Simulation summary

bilayer of α-In2Se3-type Ga2S3 (fourfold side up) on α-In2Se3-type Ga2S3 (fourfold side down) sliding from AbBcA BcAaB to AbBcA CaBbC stacking, sites lettered from the bottom, anions in capitals by optB86b-vdW (remark: not checked against measurements; sensitive to the choice of valence shells; a change to the β form may be easier than sliding) -> sliding barrier (out of AbBcA BcAaB stacking) 20.54 meV per unit cell, sliding barrier per area (out of AbBcA BcAaB stacking) 1.820 meV/Å², sliding barrier (out of AbBcA CaBbC stacking) 11.19 meV per unit cell
a bilayer of α-In2Se3 (fourfold side up) on α-In2Se3 (fourfold side down) sliding from AbBcA BaCcB to AbBcA CbAaC stacking, at -1% biaxial strain, sites lettered from the bottom, anions in capitals by DFT (LDA) (remark: not checked against measurements; a layer's own planes slip at some shifts, so it may keep its form only by symmetry; a change to the β form may be easier than sliding) -> activation energy for interlayer sliding 23.21 meV per unit cell, activation energy per unit area for layer sliding 1.725 meV Å⁻²
an antiparallel bilayer of ZrSe2 sliding from AbC AcB to AbC BaC stacking, under a vertical pressure of 4 GPa, sites lettered from the bottom, anions in capitals by rev-vdW-DF2 (remark: not checked against measurements; sensitive to the choice of valence shells) -> activation energy for interlayer sliding 36.73 meV per unit cell, activation energy per unit area for layer sliding 2.987 meV Å⁻², interlayer shear strength 687 MPa
bilayer of α-In2Se3-type Ga2Se3 (fourfold side down) sliding from AbBcA BaAcB to AbBcA CbBaC stacking, sites lettered from the bottom, anions in capitals by r2SCAN+rVV10 (remark: not checked against measurements; a change to the β form may be easier than sliding) -> sliding barrier (out of AbBcA BaAcB stacking) 16.47 meV per unit cell, sliding barrier per area (out of AbBcA BaAcB stacking) 1.334 meV/Å², sliding barrier (out of AbBcA CbBaC stacking) 14.69 meV per unit cell
a parallel bilayer of PtS2 on GaS sliding from AbbA BcA to AbbA CaB stacking, sites lettered from the bottom, anions in capitals, strained to a common lattice by r2SCAN+rVV10 (remark: not checked against measurements) -> sliding barrier (out of AbbA BcA stacking) 17.46 meV per unit cell, sliding barrier per area (out of AbbA BcA stacking) 1.598 meV/Å², sliding barrier (out of AbbA CaB stacking) 15.63 meV per unit cell
PtSe₂-on-GaSe bilayer (parallel, AbbA BcA → AbbA CaB sliding), sites lettered from the bottom, anions in capitals, strained to a common lattice by r2SCAN+rVV10 (remark: not checked against measurements) -> sliding barrier (out of AbbA CaB stacking) 18.23 meV per unit cell, sliding barrier per area (out of AbbA CaB stacking) 1.522 meV/Å², sliding barrier (out of AbbA BcA stacking) 15.68 meV per unit cell
an antiparallel bilayer of HfS2 sliding from AbC AcB to AbC BaC stacking, under a vertical pressure of 2 GPa, sites lettered from the bottom, anions in capitals by optB86b-vdW (remark: not checked against measurements; sensitive to the choice of valence shells) -> activation energy for interlayer sliding 22.44 meV per unit cell, activation energy per unit area for layer sliding 1.986 meV Å⁻², interlayer shear strength 477 MPa